In2O(PO4) (P-1) / r2SCAN meta-GGA / root mean square displacement (RMSD) of O along the crystallographic a axis at 298 K: 0.088 angstrom / rms displacement u_rms of O along [010] at T = 298 K: 0.086 angstrom / root mean square atomic displacement (O, ∥ c, 298 K): 0.087 angstrom
Ba3TeS2 (P-3m1) / HSE06 hybrid DFT / high-frequency dielectric constant: 4.70 / refractive index n: 2.17 / birefringence: 0.017 / optical reflectivity at photon energies below E_g: 0.136 / electronic polarizability volume: 28.4 Å³ per formula unit